| Compound | System | Method | Remark | E_ads of the molecule (negative = bound) [eV] |
|---|---|---|---|---|
| bare Cu(111) | HfCl4 adsorbed on a full inhibitor layer of HCOOH (bound by HCOOH → CHO2* + ½ H2; 6.7 per nm²), less one molecule per cell,, 1.48 nm² cell | rev-vdW-DF2//r2SCAN+rVV10 | not checked against measurements | -1.85 |
| amorphous SiO2 with 4.1 OH per nm² | MoCl5 adsorbed on a full inhibitor layer of CF3COOH (bound by CF3COOH + OH* → C2O2F3* + H2O; 3.4 per nm²), less one molecule per cell,, 1.45 nm² cell | optB88-vdW//r2SCAN+rVV10 | not checked against measurements; one patch of a glass that a learned potential made; the slab has a lower form | -0.89 |